| compound | theory | remark | migration energy of the Hf–vacancy pair on Cu sites along [001] [eV] | migration energy of the Hf–vacancy pair on Cu sites along [1-30] [eV] |
|---|---|---|---|---|
| Hf migration along the Σ5 (310)[001] symmetric tilt grain boundary in fcc Cu | r2SCAN meta-GGA | this method missed its lab check | 1.56 | 1.61 |